Computed values

PBEsol predicts that WLi8Se3O16 (space group P2) (remark: doubtful) has a hole effective mass (harmonic mean over directions) of 3.790 m_e.
SCAN gives IrMo2O6 (space group P-3m1) (remark: not the ground state) a magnetic moment of 0.44 Bohr magnetons per atom.
r2SCAN gives MgPb5Se6 (space group R32) a mass per unit volume of 6.230 g/cm^3, a nearest-neighbor distance averaged over all atoms of 2.865 Å, a unit cell dimension a of 8.795 Å, a length of lattice vector c of 18.31 Å and an average distance from the Pb site to its 4 nearest neighbors of 3.008 Å.
mBEEF predicts that CdZnAg2La2 (space group P-3m1) (remark: doubtful: it includes the strain energy of another functional's geometry) has an E_f of -0.39 eV per atom.
r2SCAN+D3(BJ)-ATM predicts that Cu3Pd5 (space group P6_3/mcm) has an E_f of 0.04 eV per atom.
SevenNet-l3i5 (machine-learned potential) gives TiNa2FCl4 (space group P4/mmm) a c11 of 42.97 GPa, a c12 of 5.83 GPa, a c13 of 6.31 GPa, a c33 of 109.6 GPa and a c44 of -3.76 GPa.
PBEsol predicts that Cu3Au-type InSc3 has a density of states within about 0.2 eV of the Fermi energy of 1.841 states/eV per atom, a mean magnitude of the group velocity on the Fermi surface of 1.762 10⁵ m/s, a G_VRH of 35.82 GPa, an aggregate Young's modulus Y (VRH) of 91.09 GPa, a c11 of 101.5 GPa and a c12 of 48.84 GPa.
optPBE-vdW predicts that Mn5WTi4 (space group P4/mmm) (remark: doubtful: it includes the strain energy of another functional's geometry) has an E_f of -0.27 eV per atom.
PBEsol predicts that YFeCd5 (space group P4/mmm) (+0.8% biaxial strain in the (110) plane) (remark: not the ground state) has a density of states within about 0.4 eV of the Fermi energy of 0.853 states/eV per atom, a max. atomic spin moment m_s of 2.565 Bohr magnetons, a total energy per atom referenced to zero strain of 0.969 meV per atom and an average in-plane stress (tensile positive) of 0.792 GPa.
PBEsol+SOC predicts that PuSi3 (space group Pm-3m) (remark: not the ground state; doubtful) has a density of states within about 0.2 eV of the Fermi energy of 1.190 states/eV per atom, a max. atomic spin moment m_s of 3.257 Bohr magnetons and a magnitude of the largest atomic orbital magnetic moment of 1.597 Bohr magnetons.
LAK gives Ti3ZrSi3Ge (space group Pm) (remark: doubtful: it includes the strain energy of another functional's geometry) an E_f of -0.69 eV per atom.
r2SCAN+rVV10 gives MoZrS2Te2 (space group P-6m2) an E_f of -0.76 eV per atom.
rVV10 gives C9H11ClN2O (space group P-1) (1 GPa) (remark: doubtful) a hole effective mass (harmonic mean over directions) of 1.673 m_e.
PET-OMat-S (machine-learned potential) predicts that Al4PtCo2 (space group C2/m) (R-3m ordering, 100% unlike pairs) has a cell volume per atom of 13.8 Å3/atom.
GFN1-xTB (tight binding) gives Sn4Ge3Si3 (space group Imm2) (-1.5% biaxial strain in the (001) plane) a total energy per atom referenced to zero strain of 2.976 meV per atom and an average in-plane stress (tensile positive) of -1.165 GPa.
PBEsol predicts that TiPt2Al4 (space group R-3m) (+0.75% biaxial strain in the (11-20) plane) has a calculated band gap E_g of 0.00 eV.